Compound	Symmetry	Functional	Result
Ba6RhAgAu	P-31c	DFT (r2SCAN)	5d-projected local density of states at the Fermi level per eV per barium atom 0.60; 4d-projected local density of states at the Fermi level per eV per rhodium atom 0.12; 4d-projected local density of states at the Fermi level per eV per silver atom 0.011; 5d-projected local density of states at the Fermi level per eV per gold atom 0.016
orthorhombic YAu$_4$Si$_2$ (yttrium gold silicide)	Cmmm	DFT (r2SCAN)	real permittivity ε′ at 633 nm -3.1; ε$_2$ at 633 nm 16
orthorhombic Co1 F5 Fr1 O1 Ti1	Imma	r²SCAN+U	CBM effective mass 2.00 mₑ
ZrNiPdAl5	I4mm	DFT (r2SCAN)	density of electronic states at ε$_F$ 0.22 per eV per atom